Computed values

1. chalcopyrite silver gallium disulfide: HSEsol high-frequency relative permittivity 5.93, lowest zone-center optical phonon frequency 40 cm⁻¹, highest zone-centre vibrational frequency including the LO shift 405 cm⁻¹ [experiment: electronic permittivity = 5.7 (chalcopyrite)]
2. Bi2Se2S (#166): r2SCAN+D4 highest principal lattice thermal conductivity (LTC) at 300 K from an r2SCAN phonon BTE calculation 2.94 W m-1 K-1
3. Sr5(AsO4)3F apatite: r²SCAN calculated VBM–CBM gap 5.0 eV
4. rhombohedral diantimony tritelluride (#166): HSE06 calculated minimum direct band gap 0.48 eV